DFT results

Crystal & Space group & Method & Result \\
\hline
enargite-type Cu3S4Sb & - & r2SCAN & electronic DOS at the Fermi energy 0.034 per eV per atom \\
Al3Hf3Ni2Pd & P-62m & r2SCAN & average interband ε₂ between 800 and 2500 nm 28 \\